Simulation summary

We ran r²SCAN on an ordered alloy with Os on 1 of 16 W sites in tungsten (space group Im-3m) (neutral W15Os cell of symmetry Pm-3m, in tension along [100], other stresses relaxed) and found that its distance between the W-W neighbours that the load stretches most (at 0% tensile strain) is 3.168 Å, its distance between the W-W neighbours that the load stretches most (at 1% tensile strain) is 3.200 Å, its distance between the W-W neighbours that the load stretches most (at 2.5% tensile strain) is 3.249 Å, its distance between the W-W neighbours that the load stretches most (at 5% tensile strain) is 3.330 Å, its distance between the W-W neighbours that the load stretches most (at 7.5% tensile strain) is 3.414 Å and its distance between the W-W neighbours that the load stretches most (at 10% tensile strain) is 3.503 Å.